| formula | symmetry | case | functional | result |
|---|---|---|---|---|
| Na6GeSe | P-6m2, #187 | neutral vacancy on the Na sublattice (3-fold site), supercell size: 24 atoms, reference: pure elements | PBEsol | formation energy -0.36 eV |
| GeSiO4 | Cmmm | (100) surface, 12.3 Å film | WC | theoretical smallest direct gap 2.394 eV |